Calculated properties

| Formula | Theory | Remark | Result |
|---|---|---|---|
| isolated Au adatom on Co(0001) | r²SCAN+rVV10 | this method missed its lab check on barriers | hopping diffusion barrier in the easiest direction 0.093 eV |
| single Mo adatom on the Ta_0.75Co_0.25 top layer of Ta(110) | r²SCAN+rVV10 | not checked against measurements; the adatom is metastable, as it's lower once it enters or rearranges the surface; the slab's magnetism may be an artefact; the added element's arrangement is assumed | hopping diffusion barrier in the easiest direction 1.647 eV; barrier for exchange with a surface atom 0.336 eV |
| Cu/Ru(2 ML)/Ir(111) (single adatom, pseudomorphic film) | r²SCAN+rVV10 | not checked against measurements; the program warned about an electronic state; the added element's arrangement is assumed | hopping diffusion barrier in the easiest direction 0.124 eV |
| single Co adatom on Ru(0001) covered by one pseudomorphic Cu layer | RPBE | not checked against measurements; the added element's arrangement is assumed | hopping diffusion barrier in the easiest direction 0.077 eV; barrier for exchange with a surface atom 0.434 eV |
| a single Mo adatom on Cu(100) under 3% of biaxial compression | r²SCAN+rVV10 | not checked against measurements | hopping diffusion barrier in the easiest direction 0.374 eV |
| isolated Ru adatom on Ti(0001) | r²SCAN+rVV10 | this method missed its lab check on barriers | hopping diffusion barrier in the easiest direction 0.208 eV |
| a single Fe adatom on monolayer MoS2 | GGA-PBEsol | the same calculation in r2SCAN+rVV10 missed its lab check on barriers | hopping diffusion barrier in the easiest direction 0.860 eV |
| isolated Cu atom adsorbed on the basal plane of single-layer 1T-SnS2 | rev-vdW-DF2 | the same calculation in r2SCAN+rVV10 missed its lab check on barriers | hopping diffusion barrier in the easiest direction 0.556 eV |
| a single Pt adatom on one layer of pseudomorphic Ag on Pt(111) | GGA-PBEsol | not checked against measurements; the added element's arrangement is assumed | hopping diffusion barrier in the easiest direction 0.092 eV |
| a single Mo adatom on monolayer 1T-HfS2 | r²SCAN+rVV10 | this method missed its lab check on barriers; assumes that the spin changes freely along the path | hopping diffusion barrier in the easiest direction 1.396 eV |
| single Ir adatom on 4H-SiC(0001), with one H on each top Si atom | GGA-PBEsol | the same calculation in r2SCAN+rVV10 missed its lab check on barriers; the adatom is metastable, as it's lower once it enters or rearranges the surface; it may sink or react before it hops; it has partly or wholly broken a bond of the surface | hopping diffusion barrier in the easiest direction 0.416 eV |
| single Cu adatom on the W_0.75Pb_0.25 top layer of W(110) | RPBE | not checked against measurements; the added element's arrangement is assumed | hopping diffusion barrier in the easiest direction 0.714 eV |
| isolated Sn adatom on Ag(111) | GGA-PBEsol | the same calculation in r2SCAN+rVV10 missed its lab check on barriers | hopping diffusion barrier in the easiest direction 0.068 eV |
| isolated Bi adatom on clean Ta-terminated θ-TaN(0001) | RPBE | the same calculation in r2SCAN+rVV10 missed its lab check on barriers | hopping diffusion barrier in the easiest direction 0.401 eV |
| single W adatom on the Mo_0.75Al_0.25 top layer of Mo(110) | GGA-PBEsol | not checked against measurements; the added element's arrangement is assumed | hopping diffusion barrier in the easiest direction 1.654 eV |
| a single Cu adatom on two layers of pseudomorphic Cu on Rh(111) | r²SCAN+rVV10 | not checked against measurements; the program warned about an electronic state; the slab's magnetism may be an artefact; the added element's arrangement is assumed | hopping diffusion barrier in the easiest direction 0.053 eV |
| Sn/graphene (single adatom) | rev-vdW-DF2 | the same calculation in r2SCAN+rVV10 missed its lab check on barriers | hopping diffusion barrier in the easiest direction 0.005 eV |
| single rhodium adatom on bare TiN(111) ending in Ti | RPBE | the same calculation in r2SCAN+rVV10 missed its lab check on barriers; the program warned about an electronic state; the slab's magnetism may be an artefact | hopping diffusion barrier in the easiest direction 0.200 eV |
| isolated P adatom on Ni(111) | RPBE | the same calculation in r2SCAN+rVV10 missed its lab check on barriers | hopping diffusion barrier in the easiest direction 0.157 eV |
| single Ru adatom on monolayer h-BN | GGA-PBEsol | the same calculation in r2SCAN+rVV10 missed its lab check on barriers | hopping diffusion barrier in the easiest direction 0.496 eV |
| single Rh adatom on clean TaC(100) | r²SCAN+rVV10 | this method missed its lab check on barriers | hopping diffusion barrier in the easiest direction 0.322 eV |
| single Ru adatom on clean GaAs(110) | rev-vdW-DF2 | the same calculation in r2SCAN+rVV10 missed its lab check on barriers; it lies within the top layers, so is no ordinary adatom; assumes that the spin changes freely along the path; functionals disagree on its spin | hopping diffusion barrier in the easiest direction 0.991 eV; hopping diffusion barrier in the second easiest direction 2.118 eV |
| single C adatom on clean GaN(10-10) | HSE06//r²SCAN+rVV10 | the same calculation in r2SCAN+rVV10 missed its lab check on barriers; the adatom is metastable, as it's lower once it enters or rearranges the surface | hopping diffusion barrier in the easiest direction 2.983 eV; hopping diffusion barrier in the second easiest direction 3.085 eV |
| isolated Cl atom on a single WSe2 layer | GGA-PBEsol | the same calculation in r2SCAN+rVV10 missed its lab check on barriers | hopping diffusion barrier in the easiest direction 0.050 eV |
| single Cu adatom on bare rutile TiO2(110) | rev-vdW-DF2 | the same calculation in r2SCAN+rVV10 missed its lab check on barriers; depends on the slab's thickness | hopping diffusion barrier in the easiest direction 0.540 eV; hopping diffusion barrier in the second easiest direction 1.201 eV |
| single Ag_ad on Si(111) with all top-layer Si atoms singly H-terminated | r²SCAN+rVV10 | this method missed its lab check on barriers; may depend on the cell and k-mesh | hopping diffusion barrier in the easiest direction 0.087 eV |